Calculated properties

wurtzite gallium nitride in No. 186, (Mn$_\text{Ga}$–B$_\text{Ga}$) defect complex, charge +2, Cs symmetry, local vibrational mode: the highest of 8 found about its light atoms by DFT (r2SCAN) => fractional contribution of the defect's boron atom to the kinetic energy of the mode 0.67, fraction of the mode's kinetic energy on an N atom 1.53 Å from the defect's B (largest fraction among 3 such atoms) 0.15, proportion of the vibrational mode's kinetic energy carried by an N neighbour 1.53 Å away from the B of the defect (2nd greatest share of 3 such neighbours) 0.11, fraction of the mode's kinetic energy on an N atom 1.53 Å from the defect's B (3rd largest fraction among 3 such atoms) 0.02, polar angle θ of the displacement relative to c (defect B) 84 degrees